Computed values

1. FeCo2 (P2/m, #10): r²SCAN plasma frequency 7.12 eV, Fermi velocity vF (rms) 5.59 ×10⁵ m/s, resistivity–mean free path product (ρλ) 7.49 ×10⁻¹⁶ Ω m², smallest intraband plasma frequency 6.93 eV, maximum plasma frequency 7.42 eV, ρλ product along the best axis 6.56 ×10⁻¹⁶ Ω m²